Computed values

Zr-substituted perovskite SrTiO₃ (1 Zr on Ti sites per 4 formula units), biaxially strained (001) film, ε = +1%, space group P1
functional: r2SCAN+rVV10
remark: not checked against measurements; for one orientation of the dopants
effective coordination number of Zr: 6
largest displacement of Zr from its ideal site: 0.06 Å
mean bond length of Ti: 1.947 Å
shortest bond of Ti: 1.868 Å
effective coordination number of Ti: 5.5
largest displacement of Ti from its ideal site: 0.18 Å

polar o-phase (Pca21) HfO₂ (101) film with 8 layers of metal ions and vacuum on both sides, P ∥ c, 5 H₂O(ads) per face, 36 Å² cell
functional: PBEsol on r2SCAN+rVV10 geometries
remark: not checked against measurements; it may have no barrier to the lower form; some molecules are loosely bound and turn easily; sensitive to the arrangement of H; only metastable
vacuum level at the polarization's positive face minus that at its negative face: -2.80 eV

amorphous In-Ga-Zn oxide (In:Ga:Zn = 5:1:6), O atom (of a hydroxyl; neighbours Zn at 2.09 Å (which has 5 O), In at 2.13 Å (6 O); H at 0.978 Å; 0.98 Å from the defect) at interstitial H (charge -1; as a hydroxyl; nearest metals In at 2.5 Å, In at 2.6 Å, Zn at 2.6 Å, Zn at 2.7 Å and In at 2.9 Å)
functional: LAK ΔSCF on r2SCAN geometries
remark: a learned potential made the glass; it may ionize in a larger cell; metals trap two of the electrons, and in HSE06 such forms are almost never as stable as charge +1; includes a lasting rearrangement of the glass; without the cell's charged background, about 0.2 eV higher per unit of positive charge
core-level O 1s binding-energy shift (relative to its element's mean in the defect-free film): 0.43 eV

H interstitial at the Σ3 (112)[1-10] symmetric tilt grain boundary of CsCl-type RuAl, solute coverage of 4.59 nm⁻²
functional: LAK + Landauer transport
remark: the same calculation in r2SCAN missed its lab check on pure metals' clean boundaries
specific resistance added to the clean boundary's: -0.057 fΩ m²
specific resistance: 0.641 fΩ m²
mean electron reflection probability: 46.6 %
Landauer conductance per area: 0.7277 ×10¹⁵ S/m²

gaseous WO2(NEtMe)2, name: bis(ethylmethylamido)dioxotungsten
functional: ωB97M-V//ωB97X-D3(BJ)
N 2p share of the orbital emptied by vertical ionization: 74 %
H 1s share of the orbital emptied by vertical ionization: 12 %
C 2p share of the orbital emptied by vertical ionization: 7 %
O 2p share of the orbital emptied by vertical ionization: 5 %
root-mean-square radius of the orbital emptied by vertical ionization: 2.3 Å

wurtzite Al0.75Sc0.25N with O on 6.25% of the anion sites and compensating vacancies on 2.08% of the cation sites, stress-free, one quasi-random Al35Sc12N45O3 cell
functional: LDA
remark: the same calculation in r2SCAN+rVV10 missed its lab check
optical permittivity perpendicular to c: 5.00
optical permittivity along c: 5.20

ZrO₂ in the tetragonal P42/nmc phase with 3.12% cerium substitution on the cation sublattice, fully relaxed Zr₃₁CeO₆₄ supercell, one special quasi-random structure
functional: HSE06 on r2SCAN+rVV10 geometries
remark: not checked against measurements
highest filled level relative to the polar Pca21 phase's (aligned at the anions): -0.21 eV
lowest empty level relative to the polar Pca21 phase's (aligned at the anions): 0.11 eV

IrO(CH₂CHCHCH₂)(ads) → Ir(CH₂CHCHCH₂)(ads) + O(ads) on the Ir(211) surface
functional: optB88-vdW//rev-vdW-DF2
remark: the same calculation in rev-vdW-DF2 missed its lab check; the barrier may be far too high, as the path may not begin at the reactant's lowest pose
activation barrier from the adsorbed reactant: 0.65 eV

clean (110) surface of NiAl, surface Al atom (bonded to 6 Ni and 4 Al, and to O of the adsorbate; 0.1 Å above the adsorbate-free surface's top heavy atom) beside intact adsorbed NO, coverage 1.08 × 10¹⁴ cm⁻²
functional: r2SCAN ΔSCF on r2SCAN+rVV10 geometries
remark: its lab check passed, but had no case like this
core-level Al 2p3/2 binding-energy shift (relative to the substrate's own line): 0.63 eV
initial-state part of the Al 2p3/2 shift (relative to the substrate's own line): 0.58 eV
final-state (screening) part of the Al 2p3/2 shift (relative to the substrate's own line): 0.05 eV

diffusion of the pair of substitutional O and a vacancy on N sites in bulk rock-salt TiN
functional: PBEsol
remark: not checked against measurements
migration barrier: 3.36 eV

NiSi (Pnma), chlorine diffusing interstitially, at rest Cl takes a site of Si and pushes that atom out, at the highest saddle for diffusion along [100], Cl next to 2 Ni and 2 Si, host Si displaced off the lattice sites
functional: r²SCAN
remark: rough, from a coarse k-mesh
relaxation volume: 25.7 Å³

fcc rhodium (111) junction containing 12.4 hydrogen atoms per square nanometre at the interface, lower layer first, close-packed directions parallel, aligned electrodes
functional: RPBE
remark: the same calculation in r2SCAN missed its lab check; an idealized interface
work of separation (at the weakest cut): 2.18 J/m²

clean Si(100)-p(2×2) with buckled dimers, etch step (*Si)2(*SiF)SiF → the surface without it + SiF2(g) (SiF2 leaving, with its neighbour's F; once the site has reacted with 1 F2), periodic surface cell, 1.18 nm² in area
functional: r2SCAN+rVV10
remark: this method missed its lab check on desorption; for the first to leave a perfect terrace; its electronic state is in doubt; other bonds change too
desorption energy of the gaseous product: 1.83 eV

SiC (F-43m), glide on (111) with slip vector 1/6[11-2], slip between the narrowly spaced planes (glide set), biaxial in-plane strain of −2%
functional: LDA on r2SCAN geometries
remark: not checked against measurements
unstable stacking fault energy (relaxed only along the normal): 3291 mJ/m²
fault energy after the whole slip (relaxed only along the normal): -21.6 mJ/m²

short-circuited Al(111)/wurtzite Al₀.₆₇Sc₀.₃₃N(0001)/Al(111) capacitor, 8 cation planes thick, ordered alloy with zigzag chains of the rarer cation, fcc Al strained to fit the film, abrupt single-domain model, with 1/3 H added for each outermost cation at its top interface, polarized toward the top interface
functional: HSE06 band edges on the r2SCAN+rVV10 line-up
remark: this method missed its lab check; an electrode reconstructed
electron barrier (interface that the polarization points away from): 1.18 eV
electron barrier (interface that the polarization points toward): 1.25 eV
hole barrier (interface that the polarization points away from): 3.01 eV
hole barrier (interface that the polarization points toward): 2.94 eV

monoclinic ZrO2 (P21/c), Sb on Zr's site, charge 0, spin 1/2, about C1 symmetry, nucleus: O with 1 Sb at 2.01 Å and 2 Zr at 2.07 to 2.17 Å, 2.01 Å from the atom with the most spin
functional: r2SCAN on HSE06 geometries
remark: this charge is never the stable one
quadrupole coupling eQVzz/h of ¹⁷O: -3.73 MHz
net spin on the atom (in its Voronoi cell): 0.071 electrons

reaction of the OH⁻ ion with Ge(SiH₃)F₂-H (a cluster model of SiGe) in water that breaks the Ge-H bond, explicit solvation by 3 further H2O, 1 mol dm⁻³ etchant, by an associative mechanism
functional: LC-ωPBE-D3(BJ)/SMD//B3LYP-D4
remark: this method missed its lab check; no saddle was found, so a constrained structure stands in for it
Gibbs energy of the first transition state relative to the separated reactants (Ge-O forms and H transfer, 25 °C): 35.7 kJ/mol
Gibbs energy of the second transition state relative to the separated reactants (Ge-H breaks, 25 °C): 88.3 kJ/mol

a-Si₃N₄ surface bearing 4.3 NH₂ groups and 4.3 NH groups per nm², reaction N-H* + Ru(EtCp)(dmpd) → N-Ru(EtCp)* + Hdmpd (Ru(EtCp)(dmpd) = (2,4-dimethylpentadienyl)(ethylcyclopentadienyl)ruthenium) at a full inhibitor layer of acetylacetone (enol) (bound by Hacac + NH2* → C5H7O2* + NH3; 3.4 per nm²), less one molecule per cell,, 1.16 nm² surface unit cell, gas-phase pressure of 10 Pa
functional: transition-state theory on HSE06-D3(BJ)//r2SCAN+rVV10
remark: not checked against measurements; a higher saddle may lie on the way; crowded by its periodic images; from a constrained structure, not a true saddle; its edge-sharing tetrahedra may be unusually reactive; one patch of a glass that a learned potential made; the constraint may raise the top; the slab has a lower form; with estimated vibrations
Arrhenius activation energy of the reaction from the adsorbed state (250 °C): 3.19 eV
log10 of the rate constant of the reaction from the adsorbed state in s⁻¹ (250 °C): -16.5

gas-phase dissociative electron attachment e⁻ + Si(nBu)F2 → Si(nBu)F + F⁻
functional: PBE0-D3(BJ)//ωB97X-D3(BJ)
remark: not checked against measurements
thermochemical threshold energy at 0 K: 2.00 eV

shorted SrRuO₃(001)/BaTiO₃(001)/SrRuO₃(001) MFM stack (tetragonal P4mm ferroelectric, RuO₂ electrode termination), 17 cation planes thick, ending in BaO, cubic perovskite SrRuO3 strained to fit the film, abrupt single-domain model, with Sr in place of all the outermost cations at its top interface, polarized away from the top interface
functional: r2SCAN+rVV10
remark: not checked against measurements
out-of-plane polarization in the film's middle as a share of the bulk's: 58 %

Mo (Im-3m), isolated 0.63 nm thick (100) slab, slab of 4 atomic layers, ordered Cl adlayer (10.1 atoms/nm²) on the top surface
functional: RPBE on rescaled r2SCAN geometries
density of states at the Fermi level (per atom of the conductor): 0.582 states/(eV atom)

gas-phase reaction Ti(OEt)4 → TiH(OEt)3 + MeCHO
functional: CCSD(T)//PBE0-D3(BJ)
remark: not checked against measurements
reaction enthalpy at 298 K: 212.1 kJ/mol

N atom transfer from adsorbed HCN to the Si-terminated NbSi₂(10-12) surface, leaving CH*
functional: optB88-vdW//rev-vdW-DF2
remark: not checked against measurements; the surface itself rearranges
reaction energy (each species adsorbed separately): -0.79 eV

α-quartz SiO2 (P3221), C on O's site next to Ga on Si's site, charge -1, spin 1, about C1 symmetry, nucleus: O with 2 Si at 1.61 to 1.62 Å, 2.81 Å from the atom with the most spin
functional: PBEsol on HSE06 geometries
isotropic ¹⁷O hyperfine coupling a: -9.05 MHz
axial ¹⁷O hyperfine coupling b (A∥ = a + 2b): -2.82 MHz
quadrupole coupling eQVzz/h of ¹⁷O: -4.95 MHz
net spin on the atom (in its Voronoi cell): 0.041 electrons